## a-SiO2 slab with 4.1 surface OH per nm², reaction O-[C5H13O2Si]* + Hf(MeCp)2Me(OMe) → O-Hf(MeCp)2(OMe)* + [C5H13O2Si]Me (Hf(MeCp)2Me(OMe) = methoxo(methyl)bis(methylcyclopentadienyl)hafnium) at a full inhibitor layer of trimethoxy(propyl)silane (bound by Si(nPr)(OMe)3 + H* → SiC5H13O2* + CH4O; 2.8 per nm²), less one molecule per cell,, 10 Pa gas pressure, 1.45 nm² cell
transition-state theory on HSE06-D3(BJ)//r²SCAN+rVV10 results
remark: not checked against measurements; a spectator ligand has slipped on or left its metal; an unconfirmed saddle; one patch of a glass that a learned potential made; the slab has a lower form; with estimated vibrations
log10 of the forward rate constant from the adsorbed state (s⁻¹) at 250 °C: -12.9

## a-Si3N4 surface bearing 4.3 NH2 groups and 4.3 NH groups per nm², reaction [C2H3O2]* + MoO2Br2 → Br* + [C2H3O2]MoO2Br at a full inhibitor layer of acetic acid (bound by AcOH + NH2* → C2H3O2* + NH3; 4.3 per nm²), less one molecule per cell,, 10 Pa gas pressure, 1.16 nm² cell
transition-state theory on optB88-vdW//r²SCAN+rVV10 results
remark: not checked against measurements; from a constrained structure, not a true saddle; its edge-sharing tetrahedra may be unusually reactive; one patch of a glass that a learned potential made; the slab has a lower form; with estimated vibrations
log10 of the forward rate constant from the adsorbed state (s⁻¹) at 400 °C: -2.2

## bare Ru(0001) surface, reaction [C2H5S]* + HfCp(NMe2)3 → NMe2* + [C2H5S]Hf(C5H5)(NMe2)2 (HfCp(NMe2)3 = (cyclopentadienyl)tris(dimethylamido)hafnium) at a full inhibitor layer of ethanethiol (bound by EtSH → C2H5S* + ½ H2; 6.3 per nm²), 10 Pa gas pressure, 1.57 nm² cell
transition-state theory on rev-vdW-DF2//r²SCAN+rVV10 results
remark: not checked against measurements; a structure isn't fully relaxed; an inhibitor lifts off the surface, over an unknown barrier; from a constrained structure, not a true saddle; with estimated vibrations
log10 of the forward rate constant from the adsorbed state (s⁻¹) at 250 °C: -43.4

## a-HfO2 slab with 6.7 surface OH per nm², reaction O-[C3H9Si]* + HfCpCl3 → O-Hf(C5H5)Cl2* + [C3H9Si]Cl (HfCpCl3 = trichloro(cyclopentadienyl)hafnium) at a full inhibitor layer of (dimethylamino)trimethylsilane (bound by SiMe3(NMe2) + H* → SiC3H9* + C2H7N; 2.5 per nm²), less one molecule per cell,, 10 Pa gas pressure, 1.19 nm² cell
transition-state theory on optB88-vdW//r²SCAN+rVV10 results
remark: not checked against measurements; one patch of a glass that a learned potential made; with estimated vibrations
log10 of the forward rate constant from the adsorbed state (s⁻¹) at 250 °C: -8.0

## a-Al2O3 slab with 7.2 surface OH per nm², reaction butanal → butanal* (bound by its C and its O), 10 Pa gas pressure, 1.11 nm² cell
transition-state theory on optB88-vdW//r²SCAN+rVV10 results
remark: r2SCAN+rVV10 missed its lab check on sticking probabilities; includes a surface proton's move; one patch of a glass that a learned potential made; the slab has a lower form; with estimated vibrations
log10 of the forward rate constant from the adsorbed state (s⁻¹) at 250 °C: 6.9